Computed values

## TiMoN (I-4m2), (100) surface, 6.4 Å film
PBE results
mean nearest-neighbour (NN) spacing: 2.041 Å
slab thickness between the outermost nuclei: 4.646 Å
shortest nearest-neighbor distance: 1.982 Å

## Ti2S2Se (P-3m1, trigonal), free-standing 2D crystal, 2 layers
PBE+D3(BJ) results
mean nearest-neighbour (NN) spacing: 2.335 Å
z_max − z_min of the atomic positions: 16.39 Å
average interlayer distance d: 9.644 Å

## 4H(b)-TaSe2, free-standing 2D crystal, 5 layers
PBE+D3(BJ) results
mean nearest-neighbour (NN) spacing: 2.595 Å
z_max − z_min of the atomic positions: 27.87 Å
average interlayer distance d: 6.128 Å

## BaSrBi (Imm2), (100) surface, 10.3 Å film
PBEsol results
mean nearest-neighbour (NN) spacing: 3.424 Å
slab thickness between the outermost nuclei: 9.157 Å
shortest nearest-neighbor distance: 3.242 Å

## CuIr2 (1 0 1) surface (I4/mcm, tetragonal), 5.3 Å film
PBEsol results
mean nearest-neighbour (NN) spacing: 2.444 Å
slab thickness between the outermost nuclei: 4.502 Å
shortest nearest-neighbor distance: 2.348 Å

## alpha-LiBO2 (0 1 0) surface, 8.7 Å film
r2SCAN results
mean nearest-neighbour (NN) spacing: 1.484 Å
slab thickness between the outermost nuclei: 6.764 Å
shortest nearest-neighbor distance: 1.313 Å

## AgCo (10-10) surface (P6_3/mmc, hexagonal), 6.9 Å film
PBEsol results
mean nearest-neighbour (NN) spacing: 2.474 Å
slab thickness between the outermost nuclei: 4.981 Å
shortest nearest-neighbor distance: 2.299 Å

## Zn2MgS3 (11-20) surface (P3m1, trigonal), 5.8 Å film
PBEsol results
mean nearest-neighbour (NN) spacing: 2.289 Å
slab thickness between the outermost nuclei: 4.228 Å
shortest nearest-neighbor distance: 2.241 Å

## ZrHf3Se7Te (Cm, monoclinic), free-standing 2D crystal, 2 layers
PBE+D3(BJ) results
mean nearest-neighbour (NN) spacing: 2.680 Å
z_max − z_min of the atomic positions: 9.709 Å
average interlayer distance d: 6.197 Å

## VOCl (Pmmn, orthorhombic), free-standing 2D crystal, 1 layer
r2SCAN+D3(BJ) results
mean nearest-neighbour (NN) spacing: 2.099 Å
z_max − z_min of the atomic positions: 5.241 Å
a: 3.317 Å
length of lattice vector b: 3.750 Å

## c-BP (1 1 0) surface, 6.4 Å film
PBEsol results
mean nearest-neighbour (NN) spacing: 1.909 Å
slab thickness between the outermost nuclei: 5.084 Å
shortest nearest-neighbor distance: 1.888 Å

## AlCo, (001)-oriented film, about 12 Å thick (on the ordered crystal's own axes), with Ti for the outermost Al
PBEsol results
mean nearest-neighbour (NN) spacing: 2.423 Å
z_max − z_min of the atomic positions: 10.24 Å
distance from a substituted site to the nearest host atom in the film: 2.400 Å

## SbScSeTe2 (R3m, rhombohedral), free-standing 2D crystal, 2 layers
PBE+D3(BJ) results
mean nearest-neighbour (NN) spacing: 2.880 Å
z_max − z_min of the atomic positions: 16.77 Å
average interlayer distance d: 9.872 Å

## rock-salt PbSe (1 1 0) surface, 4.4 Å film
PBE results
mean nearest-neighbour (NN) spacing: 2.851 Å
slab thickness between the outermost nuclei: 1.951 Å
shortest nearest-neighbor distance: 2.851 Å

## Ti3CN2 (0 1 0) surface (Immm, orthorhombic), 8.5 Å film
PBEsol results
mean nearest-neighbour (NN) spacing: 2.037 Å
slab thickness between the outermost nuclei: 6.466 Å
shortest nearest-neighbor distance: 1.960 Å

## ZrYbSi2 (0 1 0) surface (Amm2, orthorhombic), 6.1 Å film
PBE results
mean nearest-neighbour (NN) spacing: 2.639 Å
slab thickness between the outermost nuclei: 4.733 Å
shortest nearest-neighbor distance: 2.386 Å

## In3Mg (1 0 0) surface (I4/mmm, tetragonal), 6.9 Å film
PBE results
mean nearest-neighbour (NN) spacing: 3.235 Å
slab thickness between the outermost nuclei: 5.068 Å
shortest nearest-neighbor distance: 3.083 Å

## CdPb3S4 (11-20) surface (R-3m, rhombohedral), 8.3 Å film
PBE results
mean nearest-neighbour (NN) spacing: 2.677 Å
slab thickness between the outermost nuclei: 6.694 Å
shortest nearest-neighbor distance: 2.535 Å

## rutile-type SiO2 (1 1 0) surface, 5.9 Å film
r2SCAN results
mean nearest-neighbour (NN) spacing: 1.694 Å
slab thickness between the outermost nuclei: 5.486 Å
shortest nearest-neighbor distance: 1.654 Å

## defect stannite ZnIn2Se4 (I-42m), (101) surface, 15.3 Å film
r2SCAN results
mean nearest-neighbour (NN) spacing: 2.488 Å
slab thickness between the outermost nuclei: 14.54 Å
shortest nearest-neighbor distance: 2.389 Å

## alpha-ZrSi (Pnma), (100) surface, 14.0 Å film
PBE results
mean nearest-neighbour (NN) spacing: 2.589 Å
slab thickness between the outermost nuclei: 12.43 Å
shortest nearest-neighbor distance: 2.445 Å

## RuCuAl4 (R-3m), (11-20) surface, 4.1 Å film
r2SCAN results
mean nearest-neighbour (NN) spacing: 2.430 Å
slab thickness between the outermost nuclei: 2.189 Å
shortest nearest-neighbor distance: 2.397 Å

## Ti2CN (1 1 0) surface (P4/mmm, tetragonal), 10.6 Å film
PBEsol results
mean nearest-neighbour (NN) spacing: 2.063 Å
slab thickness between the outermost nuclei: 8.621 Å
shortest nearest-neighbor distance: 1.989 Å

## zinc-blende InP (F-43m), (110) surface, 16.8 Å film
PBE results
mean nearest-neighbour (NN) spacing: 2.560 Å
slab thickness between the outermost nuclei: 15.20 Å
shortest nearest-neighbor distance: 2.536 Å